At the r2SCAN level, TiNb6Mo3 (space group No. 11) shows a mean Bader charge (Ti) of 0.90 e, a mean Bader charge (Nb) of 0.18 e and a mean Bader charge (Mo) of -0.67 e.
According to r2SCAN+rVV10, Tl2HgAuCl6 (space group C2/m) has an electrons per atom (filled shells, Tl 6s) of 2.0, a band centre from the valence band top (filled shells, Tl 6s) of -3.96 eV, an electrons per atom (filled shells, Tl 6p) of 0.7, an electrons per atom (filled shells, Hg 5d) of 9.9, a band centre from the valence band top (filled shells, Hg 5d) of -6.91 eV and an electrons per atom (filled shells, Au 5d) of 9.3.
According to r2SCAN+rVV10, C8H6Br4 (space group No. 14) has an electron density of states mass of 9.3 m_e, an effective density of conduction states at 300 K of 7.1e+20 per cm³, a distance to the next conduction band of 0.00 eV, a hole mass of 2.8 m_e, a hole density of states mass of 5.7 m_e and an effective density of valence states at 300 K of 3.4e+20 per cm³.
At the r2SCAN level, Rh4IrGa5 (space group No. 123) shows a computed band gap with spin-orbit coupling of 0.00 eV.
According to r2SCAN, La3ScAl8 (space group No. 160) has a colour CIELAB (L*) of 83, a colour CIELAB (a*) of -2, a colour CIELAB (b*) of 2 and a colour CIELAB (C*) of 2.
According to r2SCAN, Ca5Ge4 (space group No. 12) has a bulk modulus of 46 GPa.
At the r2SCAN level, Pd4Pt3 (space group No. 12) shows a mean interband ε2 from 800 to 2500 nm of 70.
According to r2SCAN, K2AgRhF6 (space group Fm-3m) has a field gradient Vzz (K) of 0.00 ×10²¹ V/m², a field gradient Vzz (Ag) of 0.00 ×10²¹ V/m², a field gradient Vzz (Rh) of 0.00 ×10²¹ V/m², a field gradient Vzz (F) of 15.3 ×10²¹ V/m² and a field gradient's asymmetry (F) of 0.00.
At the r2SCAN+rVV10 level, ZrSeSI2 (space group No. 2) shows a computed band gap of 1.42 eV.
According to r2SCAN, YRhGe2 (space group R-3m) has a reflectance (450 nm) of 42 %, a reflectance (550 nm) of 39 %, a reflectance (633 nm) of 48 % and a reflectance (650 nm) of 50 %.
At the r2SCAN shifted to the HSE06 gap level, spinel ZnCr2Se4 shows a direct absorption at 589 nm of 4.7 per μm and an efficiency of an ideal solar cell 0.5 μm thick by direct absorption of 16.9 %.
According to r2SCAN, Sr2Ir3Ga9 (space group No. 15) has a states at the Fermi level of 0.34 per eV per atom.
According to r2SCAN+rVV10, BiIn3Te4 (space group No. 71) has an electrons per atom (filled shells, Bi 6s) of 1.9, a band centre from the Fermi level (filled shells, Bi 6s) of -11.16 eV, an electrons per atom (filled shells, Bi 6p) of 2.7, a band centre from the Fermi level (filled shells, Bi 6p) of -3.60 eV, an electrons per atom (filled shells, In 5s) of 1.5 and a band centre from the Fermi level (filled shells, In 5s) of -4.57 eV.
At the r2SCAN level, Ti5FeCo6 (space group Immm) shows a states at the Fermi level of 0.49 per eV per atom.
According to r2SCAN+U, Rb2NaCrF6 (space group No. 225) has a mean spins with what they induce (Cr) of 3 μB.
According to r2SCAN, Sn-119 Mossbauer data on Sr3In3Sn8 (space group No. 71) has a mean isomer shift against CaSnO3 or SnO2 of 2.54 mm/s.